First-principles data

Q: What does DFT-r2SCAN give for AgCuZnCl<sub>4</sub> (silver copper zinc chloride) (Cmcm, #63)?
A: The cell volume per atom is 23 Å³/atom.

Task: estimate the DFT-r2SCAN result for SrRuS2 (R-3m).
Answer: formation energy -1.2 eV per atom

Q: What does DFT (LDA) give for Ca<sub>3</sub>Mg<sub>4</sub>Si<sub>4</sub> (calcium magnesium silicide) (Immm, #71)?
A: The magnetic moment is 0.0 μB per atom.

Q: What does VASP (PBEsol) give for the Σ7(21-30) grain boundary in titanium with segregated silicon?
A: The specific grain-boundary energy is 0.409 J/m2, the solute segregation energy ΔE<sub>seg</sub> is -0.313 eV per solute, the energy of segregation of the least tightly bound solute is -0.313 eV and the grain boundary excess volume per unit area is 0.397 angstrom.

Task: estimate the DFT-r2SCAN result for half-Heusler ZrPdGe (F-43m, #216).
Answer: mass density 7.78 g/cc, energy above the convex hull of competing phases 98 meV atom⁻¹ and cohesive energy 5.41 eV per atom

Q: What does r2SCAN+rVV10 give for RhTaO<sub>4</sub> (rhodium tantalum oxide) (I4<sub>1</sub>md, #109)?
A: The formation energy is -2.2 eV per atom.

Q: What does DFT-HSE06 give for hafnium germanate (I4<sub>1</sub>/a, #88)?
A: The calculated minimum direct band gap is 6.40 eV.

Task: estimate the band alignment in G0W0 (on r2SCAN's bands) result for the (101) face of gamma-tin(II) fluoride (against: Si).
Answer: IP (G0W0) 7.45 eV, EA (G0W0) 1.83 eV, electron barrier height Φ<sub>e</sub> from silicon at the most stable surface calculated with G0W0 2.79 eV, G0W0 valence band offset E<sub>v</sub>(Si) − E<sub>v</sub>(material) for the most stable surface 1.51 eV and G₀W₀ limiting barrier height for carriers from silicon 1.51 eV